GGA-PBE gives Co4AgAuZn2 in P2/m (1 + 1 superlattice) a net magnetization of 0.77 Bohr magnetons per atom.

r²SCAN predicts that TiNbCrN3 in P-3m1 has a net magnetization of 0.43 Bohr magnetons per atom.

r²SCAN gives hexagonal CrFeC2 (chromium iron carbide) in P-6m2, No. 187 a net magnetization of 0.93 Bohr magnetons per atom.

GGA-PBE predicts that hexagonal MnNiGe in P63/mmc, No. 194 has a net magnetization of 0.96 Bohr magnetons per atom.

rev-vdW-DF2 predicts that a sheet of CoI2 (two layers, turned 180°, I over I) has a net magnetization of 0.33 Bohr magnetons per atom.

GGA-PBEsol predicts that orthorhombic ErAu intermetallic in Cmcm, No. 63 has a net magnetization of 1.24 Bohr magnetons per atom.

PW91 gives orthorhombic MnFeW2Si4 (manganese iron tungsten silicide) in Pmm2, No. 25 (superlattice period 1 + 1) a net magnetization of 0.21 Bohr magnetons per atom.

LDA (VWN) gives an atomically thin sheet of vanadium ditelluride (VTe2) a net magnetization of 0.10 Bohr magnetons per atom.

GGA-PBE predicts that monoclinic Fe2NiPtB4 (iron nickel platinum boride) in Pm, No. 6 (superlattice period 2 + 2) has a net magnetization of 0.06 Bohr magnetons per atom.

r²SCAN gives orthorhombic MnPtTeSe in Pmma, No. 51 (superlattice period 1 + 1) (remark: not the ground state) a net magnetization of 0.97 Bohr magnetons per atom.

GGA-PBE predicts that rhombohedral SnPbZrRuO6 in R3m, No. 160 (superlattice period 1 + 1) has a net magnetization of 0.20 Bohr magnetons per atom.

DFT-LDA gives orthorhombic CuCo2Ge2 (copper cobalt germanide) in Pmma, No. 51 a net magnetization of 0.00 Bohr magnetons per atom.

GGA-PBE gives orthorhombic FeWSi2 (iron tungsten silicide) in Amm2, No. 38 a net magnetization of 0.25 Bohr magnetons per atom.

GGA-PBE predicts that orthorhombic YMnCo intermetallic in Imma, No. 74 has a net magnetization of 0.87 Bohr magnetons per atom.

vdW-DF-C09 predicts that an atomically thin sheet of CrPCl (double layer, interlayer rotation 180°, P–P eclipsed across the interface) has a net magnetization of 0.67 Bohr magnetons per atom.

HSEsol gives tetragonal LaGdPt2Bi2 intermetallic in P-4m2, No. 115 (superlattice period 1 + 1) a net magnetization of 1.19 Bohr magnetons per atom.